Simulation summary

According to HSE06@PBE, an orthorhombic IrSbTe(100) slab (Pca2_1) (12.8-Å-thick slab) has an ionization potential of 5.1 eV.
According to r²SCAN, a chi-Co3W(0001) slab (8.2-Å-thick slab) has an average DOS within approximately ±0.2 eV of the Fermi level of 0.850 states/eV per atom, a DOS spin polarization near EF of -17.43 % and a maximum spin magnetic moment on a single atom of 1.145 μB.
At the GGA-PBE level, the (11-20) surface of ferroelectric LiTaO3 (R3c) (5.2 Å film) shows an average nearest-neighbor distance of 1.874 angstrom, a slab thickness between the outermost nuclei of 4.896 angstrom and a shortest interatomic distance of 1.818 angstrom.
According to rVV10, the (001) surface of rock-salt CsCl (Fm-3m) (3.5 Å film) has an ionization potential of 5.7 eV. As measured, CsCl (Pm-3m) has an ionisation energy of 7.71 eV (photoelectric threshold).